First-principles data

Within r²SCAN+rVV10, one CH4 molecule on free-standing graphene with a ten-atom hole (two fused rings) whose 8 rim atoms each carry one H (remark: r2SCAN+rVV10 missed its lab check on the few such cases measured) is found to have an energy relative to the free gas (at the transition state for passing through) of 0.43 eV, an adsorption energy (in its physisorption well, negative if bound) of -0.155 eV and a barrier to pass through the sheet from its physisorption well of 0.59 eV.
Within r²SCAN+rVV10, one CH4 molecule on free-standing monolayer h-BN with a ten-atom hole (two fused rings) whose 8 rim atoms each carry one H (the relaxed defect's two sides differ, and one is called the upper) (remark: r2SCAN+rVV10 missed its lab check on the few such cases measured) is found to have an energy relative to the free gas (at the transition state for passing through) of 0.36 eV, an adsorption energy (in its physisorption well on the upper side, negative if bound) of -0.136 eV, an adsorption energy (in its physisorption well on the way out below, negative if bound) of -0.142 eV and a barrier to pass through the sheet from its physisorption well on the upper side of 0.49 eV.